Calculated properties

Zr2PtAs2 [P6_3/mmc] by r2SCAN -> formation energy -1.09 eV/atom
EuYBrF4 [Pmma] by r2SCAN -> formation energy -3.89 eV/atom
potassium chromite [P6_3/mmc] by PBE -> formation energy -1.76 eV/atom
MgVCo2 [Fm-3m] by r2SCAN -> formation energy 0.03 eV/atom